Computed values

- 2H-MoTe2 (P63/mmc), interstitial Au: r²SCAN+rVV10 Bader charge of the Au atom (defect charge +1) -0.31 e, Bader charge of the Au atom (defect charge 0) -0.25 e, Bader charge of the Au atom (defect charge -1) -0.36 e